Simulation summary

| Formula | Space group | Case | Theory | Change of the net moment by a vacancy [μB] |
|---|---|---|---|---|
| ZnSc2O4 | Fd-3m | neutral O vacancy | r2SCAN meta-GGA | 0.00 |
| CaPt₆Ga₄ | P6̄m2 | neutral gallium vacancy (VGa) | r2SCAN meta-GGA | 0.00 |
| K2SrTa2O7 | I4/mmm | neutral O vacancy | r2SCAN meta-GGA | 0.00 |
| L12 Ni₃Ga | - | neutral nickel vacancy (VNi) | r2SCAN meta-GGA | -0.56 |
| Pb₃Fe₂Te₂O₁₂ | Cc | neutral tellurium vacancy (VTe) | r²SCAN+U | 0.00 |
| CaSnSe2 | R-3m | neutral Se vacancy | r²SCAN+rVV10 | 0.00 |
| Y6GaSe4S | C2/m | neutral Ga vacancy | r²SCAN+rVV10 | 0.00 |
| BaPt₂Ga₅ | Immm | neutral gallium vacancy (VGa) | r2SCAN meta-GGA | 0.00 |
| PbMnTeO6 | P312 | neutral Mn vacancy | r²SCAN+U | 1.07 |
| Cu₂HgSiSe₃S | Cm | neutral sulfur vacancy (VS) | HSE06 hybrid DFT | 0.00 |
| Li2MgGeO4 | Pc | neutral Mg vacancy | r2SCAN meta-GGA | 0.00 |
| GaSe₂ | P1̄ | neutral selenium vacancy (VSe) | r2SCAN meta-GGA | 0.00 |
| chalcopyrite AgGaS₂ | - | neutral silver vacancy (VAg) | r2SCAN meta-GGA | 0.00 |
| Cd₅Se₄S | Cmc2₁ | neutral cadmium vacancy (VCd) | r²SCAN+rVV10 | 0.00 |
| Ag₂BeSiTe₄ | I4̄ | neutral tellurium vacancy (VTe) | r²SCAN+rVV10 | 0.00 |
| Ta₆Nb₃Te₂S₃ | P2₁/m | neutral sulfur vacancy (VS) | r2SCAN meta-GGA | 0.00 |
| Cd₃SeS₂ | Fdd2 | neutral cadmium vacancy (VCd) | r²SCAN+rVV10 | 0.00 |
| NaCuTe₂ | P2₁/c | neutral copper vacancy (VCu) | r²SCAN+rVV10 | 0.00 |
| FeTi₂O₅ | Cmcm | neutral oxygen vacancy (VO) | r²SCAN+U | 0.00 |
| MgMnTe₂ | P4̄m2 | neutral manganese vacancy (VMn) | r²SCAN+rVV10 | 3 |
| IrPt₂ | P3̄m1 | neutral iridium vacancy (VIr) | r2SCAN meta-GGA | 0.00 |
| Mg₂RhSi₂ | C2/m | neutral magnesium vacancy (VMg) | r2SCAN meta-GGA | 0.00 |
| MgZrN2 | I41/amd | neutral Mg vacancy | r2SCAN meta-GGA | 0.70 |
| Cu3AsSe4 | Pmn21 | neutral Cu vacancy | r2SCAN meta-GGA | 0.00 |
| Hf₃SnO₈ | P2 | neutral hafnium vacancy (VHf) | r2SCAN meta-GGA | 0.00 |
| chalcopyrite ZnSiAs₂ | - | neutral silicon vacancy (VSi) | r2SCAN meta-GGA | 0.00 |
| Ru₃IrO₈ | Immm | neutral oxygen vacancy (VO) | r2SCAN meta-GGA | -0.16 |
| spinel CuInSnS₄ | Imma | neutral indium vacancy (VIn) | r2SCAN meta-GGA | 0.99 |
| LaCdO | P4/nmm | neutral oxygen vacancy (VO) | r2SCAN meta-GGA | 0.00 |
| Ca₆HfO₈ | Fm3̄m | neutral oxygen vacancy (VO) | r2SCAN meta-GGA | 0.00 |
| pyrophanite (MnTiO₃) | - | neutral oxygen vacancy (VO) | r²SCANh | 0.00 |
| AgCoPO4 | P-1 | neutral O vacancy | r²SCAN+U | 0.00 |